DFT results

Within MACE-MPA-0 (machine-learned potential), Nb2S5 (C2/m) is found to have a volume per atom of 27 A^3/atom.

C54 TiSi2 (Fddd) (uniaxially strained by -1% along [001]) was studied in PBEsol, where its longest Ti–neighbour distance in the first coordination sphere equals 2.753 Å and its mean lateral strain ε_lat equals 0.150 %.